DFT results

ThWB4 (Cmmm) by r2SCAN+SOC → average DOS within approximately ±0.4 eV of the Fermi level 0.295 states/eV per atom
tetragonal ordered W₀.₈₇₅Mo₀.₁₂₅ (P-4m2), neutral antisite W on the Mo sublattice, 32-atom cell by LDA → average DOS within approximately ±0.4 eV of the Fermi level 0.470 states/eV per atom
rhombohedral Al3 Ba3 Ge2 Si1 (R32), As incorporated on the Si sublattice, 1 in 4 by r2SCAN → average DOS within approximately ±0.4 eV of the Fermi level 0.457 states/eV per atom
costibite CoSbS, neutral antisite S on the Sb sublattice, 24-atom cell by r2SCAN → average DOS within approximately ±0.4 eV of the Fermi level 0.255 states/eV per atom
Sr2Pd4As2SbP (P4mm) by r2SCAN → average DOS within approximately ±0.4 eV of the Fermi level 0.392 states/eV per atom
trigonal As1 Ga3 P1 Sb1 (P3m1) by revPBE → average DOS within approximately ±0.4 eV of the Fermi level 0.035 states/eV per atom
6R-CaSi₂, Na incorporated on the Ca sublattice, 1 in 8 by PBEsol → average DOS within approximately ±0.4 eV of the Fermi level 0.175 states/eV per atom
Nb2WMoS8 (Pmm2), neutral Nb vacancy (site 2 of 2), 24-atom cell by GFN1-xTB (tight binding) (remark: doubtful: the average over energy may be far from the value at the Fermi level itself, and can even change the other way) → average DOS within approximately ±0.4 eV of the Fermi level 0.482 states/eV per atom
tetragonal C2 Ge1 Si2 Sn1 (I-4m2) by rSCAN → average DOS within approximately ±0.4 eV of the Fermi level 0.090 states/eV per atom
monoclinic ordered Ba₀.₅Sr₀.₅Si₂ (P2/m) by MS2 → average DOS within approximately ±0.4 eV of the Fermi level 0.233 states/eV per atom
orthorhombic Au1 Cu1 Sn8 (C222), Sb incorporated on the Sn sublattice (site 2 of 2), 12.5% Sb by revPBE → average DOS within approximately ±0.4 eV of the Fermi level 0.419 states/eV per atom
NaLiHg (P-6m2) by PBE → average DOS within approximately ±0.4 eV of the Fermi level 0.462 states/eV per atom